Compound; Space group; Case; Functional; Remark; Result
InGaZnO4 (amorphous, low density, 4.75 g/cm³); -; "O atom (neighbours Ga at 1.84 Å (which has 3 O), Zn at 1.92 Å (4 O), In at 2.08 Å (5 O); 2.85 Å from the defect) at an O vacancy (charge +1; the missing O was bonded to 2 In and 1 Ga; nearest metals In at 1.8 Å, Ga at 2.0 Å, Zn at 3.0 Å, In at 3.1 Å and Ga at 3.4 Å)"; HSE06 on r2SCAN geometries; "not checked against measurements; a learned potential made the glass; this form is never the stable one in HSE06"; "oxygen-17 isotropic hyperfine coupling (HFC) -31.3 MHz; principal ¹⁷O HFCC (smallest in magnitude) -19.8 MHz; principal ¹⁷O HFCC (middle in magnitude) -20.1 MHz; principal value of A(¹⁷O) with the largest magnitude -53.8 MHz"
TiBr3⁻(g) → TiBr2⁻(g) + Br(g); -; -; ωB97M-V//ωB97X-D3(BJ); "not checked against measurements; unsure, as CCSD(T) disagrees; a ground state's spin is unsure"; energy of dissociation at 0 K 4.59 eV
interstitial F in amorphous In-Ga-Zn-O with an In:Ga:Zn atomic ratio of 2:1:3; -; site occupied as fluoride at defect charge -1, F bound 1.86 Å from Ga and 2.23 Å from In, electron chemical potential at the CBM, ½F2 reference state; HISS; "a learned potential made the glass; not checked against measurements; one site in one model"; defect formation energy E^f[X^q] for q = -1 -3.76 eV
dissociation of adsorbed cyclo[CH(SiH)CHCHCHCH] into adsorbed Cp and SiH on the Si-terminated TiSi(210) surface (lattice parameters b < c < a); -; -; rev-vdW-DF2; this method missed its lab check; E_a from the adsorbed reactant 0.61 eV
interface-adjacent H interstitial at the coherent Al0.25Ga0.75N/GaN(0001) heterointerface; -; 2.5 Å inside GaN from interface 2, where its N face (000-1) meets Al0.25Ga0.75N, charge +1 geometry bonded to 1 N, charge -1 geometry bonded to 3 Ga; TASK; "one site in one model; the same calculation in HSE06 missed its lab check"; (+1/-1) charge transition level above the VBM of GaN 2.42 eV
Si–Si bond breaking by F⁻ attack on SiH2(OH)-SiH2OH in water (cluster model for Si); -; extra explicit waters: 3, etchant: 1 M, mechanism: associative; ωB97M-V/SMD//B3LYP-D4; this method missed its lab check; electronic energy of the product complex relative to the isolated reactants -161.2 kJ mol⁻¹
reaction Rh(C2H4)2(acac)(g) + 47/2 H2O2(g) → Rh(s) + 9 CO2(g) + 31 H2O(g); -; acac: acetylacetonate; optB88-vdW//rev-vdW-DF2; this method missed its lab check, putting depositions too far uphill; "ΔE_el for the reaction -72.78 eV; ΔG at 200 °C with each gas at 1 bar -83.28 eV; ΔG at 300 °C with each gas at 1 bar -85.35 eV; ΔG at 400 °C with each gas at 1 bar -87.36 eV"
Si; Fd-3m; As on Si's site at the coherent twin boundary on (111), charge 0, with its carrier, as in a heavily doped crystal; r2SCAN (VASP); -; "QTAIM charge of As in the site adjacent to the fault plane -1.1 e; d_min(As–Si) at the site closest to the fault plane 2.425 angstrom; off-center displacement of As at the site closest to the fault plane 0.00 angstrom; Bader charge on As in the bulk-like region far from the fault -1.1 e; minimum As–Si distance far from the fault plane 2.425 angstrom; off-center displacement of As far from the fault 0.00 angstrom"
Pca2₁ HfO2; -; stress-free, uniform polarization reversal with the polar and spacer layers swapping roles; LDA; "not checked against measurements; another path to the same state is lower"; activation barrier for ferroelectric switching 134.6 meV per formula unit
amorphous oxide with a metal composition of In:Ga:Zn = 3:2:1; -; O atom (bonded to 2 In, 1 Ga and 1 Zn at 1.86 to 2.44 Å), undefected host, quenched structure no. 2; r²SCAN; "such values missed their lab check; a learned potential made the glass"; "C_Q (e²qQ/h) of ¹⁷O -3.73 MHz; η (EFG) 0.20"
CH3CHCH3 on the Si/Ti-terminated C54 TiSi2(131) surface (a < b < c setting); -; -; r2SCAN+rVV10//rev-vdW-DF2; the same calculation in rev-vdW-DF2 missed its lab check; formation energy relative to CH4(g) and H2(g) 1.29 eV
the gas-phase dissociative ionization e⁻ + MoF3Cl3 → MoF2Cl3 + F⁺ + 2 e⁻; -; -; ωB97M-V//ωB97X-D3(BJ); not checked against measurements; thermodynamic threshold energy at 0 K 20.20 eV
gaseous ScCl2(OiPr); -; name: dichloro(isopropoxo)scandium; ωB97X-D3(BJ); -; ZPE correction 2.752 eV
the aqueous cleavage of the Si-Ge bond of SiH(GeH3)F-GeH3 (a cluster model of SiGe) by HF2⁻; -; 3 further explicit waters, etchant at 1 mol/L, associative path; PBE0-D3(BJ)/SMD//B3LYP-D4; this method missed its lab check; free energy of the product complex with respect to the isolated reactants at 25 °C -68.4 kJ mol⁻¹
a Si dangling bond (backed by three C) near the interface of SiO2 on 4H-SiC(1-100); -; 0.4 Å into the 4H-SiC from interface 2, Fermi level at the VBM of 4H-SiC, against H2 molecules; HISS; "one site in one model; not checked against measurements"; "defect formation energy from the H-passivated site, charge state +1 -1.15 eV; defect formation energy from the H-passivated site, charge state -1 4.98 eV"
O vacancy near the interfaces of HfO2 over SiO2 on Si(110); -; 0.6 Å into the amorphous SiO2 from interface 2, the first interface of SiO2 with HfO2, at a site bonded to 2 Hf + 1 Si; HISS; "one site in one model; one charge is only metastable; not converged with the cell's size; the same calculation in HSE06 missed its lab check"; +2/+1 trap level above the silicon valence band edge 1.59 eV